Computed values

Q: What does r²SCAN give for Zn at the Ga position (Zn_{Ga}) (site 3 of 3) in gallium aluminum phosphide Ga₃Al₄P₇ (R3m) (1 in 9)?
A: The lattice constant a is 3.865 Å, the lattice constant c is 66.26 Å, the mean distance from the doped site to its 4 nearest neighbours is 2.366 Å and the change in volume per atom is -0.107 %.

Task: estimate the GGA-PBEsol result for Cd4S2TeSe (Pm).
Answer: lattice constant a 7.011 Å, lattice constant b 4.287 Å, lattice constant c 14.82 Å, density 5.371 g/cm³, mean distance to the nearest neighbour 2.576 Å and β of the conventional cell 90.02 °

Task: estimate the r²SCAN result for Zr at the Bi position (Zr_{Bi}) (site 2 of 2) in a sheet of Bi₂InSbS₂Te₄ (1 in 4).
Answer: lattice constant a 4.259 Å, lattice constant b 7.309 Å, height between the outermost atoms 7.008 Å, mean distance from the doped site to its 6 nearest neighbours 2.783 Å and change in area per atom 0.272 %

Q: What does GGA-PBEsol give for SnGe₄SiN₈ (Pm)?
A: The lattice constant a is 8.087 Å, the lattice constant b is 3.116 Å and the lattice constant c is 8.174 Å.

Task: estimate the GGA-PBEsol result for Al substituting for Si in B20 CoSi (P213) (6.25% Al).
Answer: lattice constant a 4.408 Å, mean distance from the doped site to its 13 nearest neighbours 2.550 Å and change in volume per atom 0.650 %

Q: What does GGA-PBE give for the zinc tin arsenide ZnSnAs₂ (R3m)?
A: The lattice constant a is 4.208 Å and the lattice constant c is 20.58 Å.

Q: What does GGA-PBEsol give for Ba at the Na position (Ba_{Na}) in sodium lithium niobium oxide NaLiNb₂O₆ (R3) (1 in 4)?
A: The lattice constant a is 5.456 Å, the lattice constant c is 13.84 Å, the mean distance from the doped site to its 6 nearest neighbours is 2.648 Å and the change in volume per atom is 4.536 %.

Q: What does GGA-PBEsol give for the yttrium oxide Y₂O₃ (P6/mmm)?
A: The lattice constant a is 5.889 Å and the lattice constant c is 3.024 Å.

Q: What does GGA-PBEsol give for Ti at the Ta position (Ti_{Ta}) in tantalum niobium carbide TaNb₂C₃ (P2/m) (1 in 4)?
A: The lattice constant a is 5.435 Å, the lattice constant b is 3.138 Å, the lattice constant c is 7.678 Å, the mean distance from the doped site to its 6 nearest neighbours is 2.198 Å and the change in volume per atom is -0.711 %.

Q: What does GGA-PBE give for Ag at the Mg position (Ag_{Mg}) (site 7 of 7) in intermetallic Mg₁₄ZnGa (Amm2) (1 in 28)?
A: The lattice constant a is 10.02 Å, the lattice constant b is 6.330 Å, the lattice constant c is 10.84 Å, the mean distance from the doped site to its 12 nearest neighbours is 3.074 Å and the change in volume per atom is -1.501 %.

Q: What does GGA-PBE give for GeSi₅ (P1̄)?
A: The lattice constant a is 3.906 Å, the lattice constant b is 6.766 Å and the lattice constant c is 10.31 Å.

Task: estimate the GGA-PBEsol result for Fe at the W position (Fe_{W}) (next to 2 Mo and 6 W) in intermetallic TaW₅Mo₂ (Pm) (1 in 20).
Answer: lattice constant a 2.734 Å, lattice constant b 4.457 Å, lattice constant c 10.33 Å, mean distance from the doped site to its 8 nearest neighbours 2.707 Å and change in volume per atom -0.737 %

Task: estimate the r²SCAN result for Bi at the S position (Bi_{S}) (site 2 of 2) in Mg₃S₂Se (P3m1) (1 in 8).
Answer: lattice constant a 4.098 Å, lattice constant c 10.20 Å, mean distance from the doped site to its 4 nearest neighbours 2.784 Å and change in volume per atom 4.175 %

Task: estimate the GGA-PBE result for S at the N position (S_{N}) (site 2 of 3) in ordered Sc₀.₇₅In₀.₂₅N (Fmmm) (1 in 16).
Answer: lattice constant a 6.501 Å, lattice constant b 9.234 Å, lattice constant c 13.06 Å, mean distance from the doped site to its 6 nearest neighbours 2.472 Å and change in volume per atom 3.241 %

Task: estimate the GGA-PBEsol result for the lanthanum rhodium silicide LaRhSi₃ (I4mm).
Answer: lattice constant a 4.241 Å and lattice constant c 9.786 Å
In the lab, it shows a = 4.269, c = 9.829 Å (BaNiSn3 type, powder x-ray diffraction).

Q: What does GGA-PBE give for Cd at the Ga position (Cd_{Ga}) (site 3 of 3) in indium gallium aluminum nitride In₄Ga₃AlN₈ (Pm) (1 in 6)?
A: The lattice constant a is 8.119 Å, the lattice constant b is 3.387 Å, the lattice constant c is 8.124 Å, the mean distance from the doped site to its 4 nearest neighbours is 2.243 Å and the change in volume per atom is 2.219 %.